Compound & Symmetry & Method & Bulk elastic modulus [GPa] \\
\hline
SrGaSiH & P3m1, #156 & DFT-PBEsol & 56 \\
B2 W0.5Mo0.5 & Pm-3m, #221 & DFT-PBE & 282 \\